Computed values

| Crystal | System | Method | Remark | Result |
|---|---|---|---|---|
| single W atom on freestanding monolayer 1H-TaS2 with a V_Ta defect | where it lands | rev-vdW-DF2 | the same calculation in r2SCAN+rVV10 missed its lab check | distance from the sheet's mid-plane 0.00 Å |
| gas-phase dissociation MoCpF2⁻ → MoF2⁻ + Cp | - | ωB97M-V//ωB97X-D3(BJ) | not checked against measurements; a ground state's spin is unsure | energy change on dissociation at 0 K 3.61 eV |